Computed values

DD-PBE0 on HSE06 geometries run on A-lanthana, Cr dopant on a La site, charge -1, spin 2, about C1 symmetry, nucleus: La with 7 O at 2.34 to 2.96 Å, 3.98 Å from the atom with the most spin finished: site spin magnetisation (Voronoi-cell integration) = 0.003 electrons
r2SCAN on HSE06 geometries run on 4H-silicon carbide, B dopant on a Si site next to a Mg dopant on a Si site, 4H polytype, charge -1, spin 1, on the quasi-cubic site of Si and the quasi-cubic site of Si, about C1 symmetry, nucleus: Si with 4 C at 1.87 to 1.91 Å, 1.89 Å from the atom with the most spin (remark: the ground state is unsure) finished: site spin magnetisation (Voronoi-cell integration) = 0.008 electrons
HSE06 run on zincblende gallium phosphide, Te dopant on a P site next to a P vacancy, charge +1, spin 1/2, about C1 symmetry, nucleus: P with 4 Ga at 2.35 to 2.43 Å, 5.78 Å from the atom with the most spin (remark: this charge is never the stable one) finished: site spin magnetisation (Voronoi-cell integration) = 0.026 electrons, s-projected spin magnetization within the atom's PAW sphere = 0.006 electrons, integrated p spin density inside the atomic PAW sphere = 0.012 electrons
r2SCAN on HSE06 geometries run on β-gallium(III) oxide, interstitial C atom, charge +1, spin 1/2, about C1 symmetry, nucleus: O with 1 C at 1.34 Å and 2 Ga at 1.93 to 2.05 Å, 1.34 Å from the atom with the most spin (remark: this charge is never the stable one) finished: site spin magnetisation (Voronoi-cell integration) = 0.073 electrons
r2SCAN on HSE06 geometries run on monoclinic zirconium dioxide, Cl dopant on an O site next to a Sr dopant on a Zr site, charge -2, spin 1/2, on the O site with 3 Zr at a mean 2.09 Å, about C1 symmetry, nucleus: Zr with 7 O at 2.05 to 2.27 Å, 5.57 Å from the atom with the most spin finished: site spin magnetisation (Voronoi-cell integration) = 0.006 electrons
DD-PBE0 on HSE06 geometries run on c-silicon, substitutional Ge next to substitutional S, charge +1, spin 1/2, about C3v symmetry, nucleus: Si with 4 Si at 2.35 to 2.36 Å, 3.87 Å from the atom with the most spin, mean of 6 alike finished: site spin magnetisation (Voronoi-cell integration) = 0.007 electrons
PBEsol on HSE06 geometries run on HfZrO4 [Pc], N on O's site next to Ta on Hf's site, polar orthorhombic phase, Hf and Zr in alternate (001) planes, charge -1, spin 1/2, on the O site with 2 Hf and 2 Zr at a mean 2.19 Å, about C1 symmetry, nucleus: Hf with 7 O at 2.03 to 2.29 Å, 3.82 Å from the atom with the most spin finished: site spin magnetisation (Voronoi-cell integration) = 0.003 electrons
r2SCAN on HSE06 geometries run on hafnia [Pca21], Al dopant on a Hf site next to an interstitial H atom, charge +1, spin 1/2, about C1 symmetry, nucleus: Hf with 7 O at 2.08 to 2.28 Å, 3.46 Å from the atom with the most spin (remark: a lower, rearranged state exists; the electron may be partly the host's own) finished: site spin magnetisation (Voronoi-cell integration) = -0.004 electrons
HSE06 run on zircon-type hafnium silicate, Co dopant on a Hf site, charge 0, spin 5/2, about Cs symmetry, nucleus: Co with 6 O at 1.98 to 2.12 Å, part of the defect and with the most spin finished: site spin magnetisation (Voronoi-cell integration) = 3.252 electrons, integrated p spin density inside the atomic PAW sphere = 0.003 electrons, atomic d spin population ρ_d (PAW sphere) = 3.217 electrons
HSE06 run on wurtzite aluminum nitride, Y dopant on an Al site next to a N interstitial, charge +1, spin 1, about C1 symmetry, nucleus: Y with 6 N at 2.14 to 2.64 Å, part of the defect, 2.31 Å from the atom with the most spin finished: site spin magnetisation (Voronoi-cell integration) = 0.047 electrons, s-projected spin magnetization within the atom's PAW sphere = -0.002 electrons, integrated p spin density inside the atomic PAW sphere = 0.017 electrons, atomic d spin population ρ_d (PAW sphere) = 0.046 electrons, f-projected spin magnetization within the atom's PAW sphere = 0.012 electrons
DD-PBE0 on HSE06 geometries run on α-quartz SiO2 [P3221], interstitial Ir, charge 0, spin 1/2, about C1 symmetry, nucleus: Si with 4 O at 1.61 to 1.63 Å, 2.67 Å from the atom with the most spin finished: site spin magnetisation (Voronoi-cell integration) = -0.001 electrons
r2SCAN on HSE06 geometries run on diamond-cubic germanium, substitutional N next to an interstitial O atom, at the measured lattice, charge 0, spin 1/2, about C1 symmetry, nucleus: Ge with 3 Ge at 2.45 Å, with the most spin finished: site spin magnetisation (Voronoi-cell integration) = 0.448 electrons
r2SCAN on HSE06 geometries run on rutile tin dioxide [P42/mnm], In dopant on a Sn site, charge 0, spin 1/2, about Cs symmetry, nucleus: Sn with 6 O at 2.06 to 2.08 Å, 4.78 Å from the atom with the most spin, mean of 2 alike finished: site spin magnetisation (Voronoi-cell integration) = -0.001 electrons
r2SCAN on HSE06 geometries run on h-boron nitride, Si dopant on a B site next to a N vacancy, at the measured lattice, charge +1, spin 1/2, about C2 symmetry, nucleus: B with 2 N at 1.41 to 1.42 Å, with the most spin, mean of 2 alike finished: site spin magnetisation (Voronoi-cell integration) = 0.300 electrons
PBEsol on HSE06 geometries run on IGZO [P2/m], Hf dopant on an In site next to Zn on the Ga site, Ga and Zn ordered in rows, charge +1, spin 1/2, on the In site with 6 O at a mean 2.19 Å, about Cs symmetry, nucleus: Hf with 7 O at 2.08 to 2.33 Å, part of the defect, 6.18 Å from the atom with the most spin (remark: not a gapped ground state in this method) finished: site spin magnetisation (Voronoi-cell integration) = 0.000 electrons
DD-PBE0 on HSE06 geometries run on β-silicon nitride, Al dopant on a Si site next to Si on the N site, charge +1, spin 1/2, on the N site with 3 Si at a mean 1.73 Å, about C1 symmetry, nucleus: Si with 1 N at 1.92 Å, 2 Si at 2.21 Å and 1 Al at 2.49 Å, part of the defect and with the most spin (remark: this charge is never the stable one) finished: site spin magnetisation (Voronoi-cell integration) = 0.479 electrons
DD-PBE0 on HSE06 geometries run on antiferrodistortive STO, Au dopant on a Ti site, charge -2, spin 1/2, about C1 symmetry, nucleus: Ti with 6 O at 1.84 to 2.09 Å, 3.92 Å from the atom with the most spin (remark: this charge is never the stable one; some of the distortion may be the host's own) finished: site spin magnetisation (Voronoi-cell integration) = 0.022 electrons
PBEsol on HSE06 geometries run on rutile titanium dioxide [P42/mnm], Pt dopant on a Ti site, charge -1, spin 1/2, about D2h symmetry, nucleus: Ti with 6 O at 1.88 to 1.99 Å, 3.58 Å from the atom with the most spin, mean of 4 alike finished: site spin magnetisation (Voronoi-cell integration) = 0.093 electrons
HSE06 run on zincblende gallium arsenide, O dopant on an As site next to a Sn dopant on a Ga site, charge +1, spin 1/2, about C3v symmetry, nucleus: Ga with 1 O at 2.03 Å and 3 As at 2.44 to 2.51 Å, 3.82 Å from the atom with the most spin, mean of 3 alike (remark: this charge is never the stable one) finished: site spin magnetisation (Voronoi-cell integration) = 0.010 electrons, s-projected spin magnetization within the atom's PAW sphere = -0.001 electrons, integrated p spin density inside the atomic PAW sphere = 0.004 electrons
r2SCAN on HSE06 geometries run on carbon [Fd-3m], substitutional Au, charge +2, spin 1/2, about C3v symmetry, nucleus: Au with 7 C at 1.89 to 2.54 Å, part of the defect, 1.89 Å from the atom with the most spin finished: site spin magnetisation (Voronoi-cell integration) = 0.159 electrons
r2SCAN on HSE06 geometries run on zinc-blende SiGe [F-43m], Ga on Si's site next to a vacancy of Si, an ordered alloy, charge 0, spin 1/2, about C1 symmetry, nucleus: Si with 4 Ge at 2.39 to 2.42 Å, 6.0 Å from the atom with the most spin finished: site spin magnetisation (Voronoi-cell integration) = 0.026 electrons
r2SCAN on HSE06 geometries run on sinoite (disilicon dinitride oxide), C dopant on a N site next to N on the O site, charge +1, spin 1/2, about C1 symmetry, nucleus: C with 1 N at 1.48 Å and 3 Si at 1.83 to 2.02 Å, part of the defect, 1.48 Å from the atom with the most spin finished: site spin magnetisation (Voronoi-cell integration) = 0.273 electrons
DD-PBE0 on HSE06 geometries run on MgO [Fm-3m], Zr on Mg's site, charge 0, spin 1, about D4h symmetry, nucleus: Zr with 6 O at 2.21 to 2.28 Å, part of the defect and with the most spin finished: site spin magnetisation (Voronoi-cell integration) = 1.323 electrons